Simulation summary

crystal, symmetry, case, method, result, measured
TiVC2, R-3m, -, r2SCAN meta-GGA, density 5.39 g/cm³; cohesive energy 6.91 eV/atom; states at Fermi level 0.40 per eV per atom, -
SrNiO2, Pnma, no spin, r2SCAN meta-GGA, density 5.02 g/cm³; cohesive energy 5.12 eV/atom, -
Ni6IrAl6Si2, R3m, no spin, r2SCAN meta-GGA, density 6.83 g/cm³; cohesive energy 5.03 eV/atom; states at Fermi level 0.394 per eV per atom, -
Ca2Tl2In2N, P-3m1, -, r2SCAN meta-GGA, density 6.96 g/cm³; energy above competing phases 99 meV/atom; cohesive energy 3.01 eV/atom; states at Fermi level 0.43 per eV per atom, -
CrMoO6, P21/m, -, r²SCAN+U+rVV10, density 4.24 g/cm³; energy above competing phases 105 meV/atom, -
SrNb2O4, Pbcm, -, r2SCAN meta-GGA, density 5.97 g/cm³; energy above competing phases -28 meV/atom; cohesive energy 6.61 eV/atom, -
Sc8Zr28AuC32SCl6, P3m1, -, r2SCAN meta-GGA, density 5.69 g/cm³; energy above competing phases 47 meV/atom; cohesive energy 7.05 eV/atom; states at Fermi level 0.13 per eV per atom, -
MgSc2O4, Fd-3m, -, r2SCAN meta-GGA, density 3.54 g/cm³; energy above competing phases 45 meV/atom; cohesive energy 6.58 eV/atom, -
rhenium tetraboride, P63/mmc, -, r2SCAN meta-GGA, density 9.52 g/cm³; energy above competing phases 73 meV/atom; cohesive energy 6.66 eV/atom; states at Fermi level 0.18 per eV per atom, -
K2Na2GaVN4, P2/c, -, r2SCAN meta-GGA, density 3.25 g/cm³; cohesive energy 3.54 eV/atom, -
cubic dicopper selenide, Fm-3m, -, r2SCAN meta-GGA, density 7.11 g/cm³; energy above competing phases 129 meV/atom; cohesive energy 3.47 eV/atom; states at Fermi level 0.01 per eV per atom, "density = 6.749 g/cm³ (cubic, 303 K); Cu2Se (phase not stated): cohesive energy = 3.34 eV per atom (heats of formation)"
inverse spinel dizinc stannate, P4122, -, r2SCAN meta-GGA, density 6.42 g/cm³; energy above competing phases 8 meV/atom; cohesive energy 4.24 eV/atom, "Zn2SnO4 (spinel, Fd-3m): density = 6.393 g/cm³ (X-ray density)"
Mg4RuBr4Cl6, C2/m, -, r²SCAN+rVV10, density 3.49 g/cm³; energy above competing phases 30 meV/atom; cohesive energy 3.56 eV/atom, -
U3GeSi4, Amm2, -, r2SCAN meta-GGA, density 9.33 g/cm³; energy above competing phases -3 meV/atom; cohesive energy 5.30 eV/atom; states at Fermi level 0.35 per eV per atom, -
CsInRu(CN)6, F-43m, -, r2SCAN meta-GGA, density 2.71 g/cm³; cohesive energy 5.66 eV/atom, -
LiNi12In28, Pm-3m, -, r2SCAN meta-GGA, density 8.34 g/cm³; energy above competing phases 25 meV/atom; cohesive energy 3.21 eV/atom; states at Fermi level 0.22 per eV per atom, -
Pt3In5, R-3m, -, r2SCAN meta-GGA, density 11.54 g/cm³; energy above competing phases 34 meV/atom; cohesive energy 4.21 eV/atom; states at Fermi level 0.36 per eV per atom, -
Ga6ThTe8, P-3m1, -, r²SCAN+D4, density 5.83 g/cm³; energy above competing phases 72 meV/atom, -
indium metal, P4/mmm, -, r²SCAN+rVV10, density 6.95 g/cm³; energy above competing phases 33 meV/atom; cohesive energy 2.61 eV/atom; states at Fermi level 0.41 per eV per atom, "In (A6, I4/mmm): density = 7.31 g/cm³ (298 K); In (I4/mmm): cohesive energy = 2.52 eV per atom (0 K)"
Li2MgO2, P63/mmc, -, r²SCAN+rVV10, density 2.50 g/cm³; energy above competing phases 99 meV/atom; cohesive energy 4.47 eV/atom, -
Ta3Co4Si4, Immm, -, r2SCAN meta-GGA, density 10.53 g/cm³; energy above competing phases 92 meV/atom; cohesive energy 6.13 eV/atom; states at Fermi level 0.43 per eV per atom, -
Bi2ThO4Te, P4/mmm, -, r²SCAN+rVV10, density 9.65 g/cm³; energy above competing phases 28 meV/atom; cohesive energy 5.33 eV/atom, -
Rb2Zr6O6N3, P63/mcm, -, r2SCAN meta-GGA, density 5.63 g/cm³; energy above competing phases 83 meV/atom; cohesive energy 6.53 eV/atom; states at Fermi level 0.21 per eV per atom, -
ScAl2, Cmmm, no spin, r2SCAN meta-GGA, density 3.04 g/cm³; cohesive energy 4.20 eV/atom; states at Fermi level 0.458 per eV per atom, ScAl2 (Fd-3m): density = 3.017 g/cm³ (X-ray density)